First-principles data

Crystal & Symmetry & Case & Theory & Remark & E$_f$ [eV/atom] & experiment \\
\hline
KBiHf2O6 & P4/mmm & - & DFT (PBE) & doubtful: it includes the strain energy of another functional's geometry & -2.5 & - \\
Ge$_2$NiPd$_3$Si$_2$ & Pm & - & DFT (PBE) & - & -0.4 & - \\
NbTaW$_2$ & P4mm & - & PET-OMat-S (machine-learned potential) & - & 0.0 & - \\
AlCu & Pm-3m & CsCl-type before relaxation & DFT (PBEsol) & - & -0.2 & AlCu (C2/m): formation enthalpy = -9.8 kcal/mol (298 K) \\
AgAl$_2$Ni & R3m & - & DFT (PBEsol) & - & -0.1 & - \\
As$_3$GaIn$_2$ & Imm2 & - & WC & doubtful: it includes the strain energy of another functional's geometry & -0.2 & - \\
I$_2$Mg$_4$NSb & I-4m2 & - & DFT-LDA & - & -0.6 & - \\
CdN$_2$Si & P3m1 & - & PBE+D3 & doubtful: it includes the strain energy of another functional's geometry & -0.2 & - \\
LiF & F-43m & - & r2SCAN+D3(BJ) & - & -3.1 & LiF (rock-salt, Fm-3m): formation enthalpy = -146.3 kcal/mol, or -3.172 eV/atom \\
AlBr$_{12}$Cs$_4$Nb & R-3m & - & optB88-vdW & - & -1.8 & - \\
C$_2$SiTi & P6$_3$mc & - & DFT-LDA & doubtful: it includes the strain energy of another functional's geometry & -0.1 & - \\
PbAl2TiO6 & P4/mmm & - & DFT (PBEsol) & - & -2.3 & - \\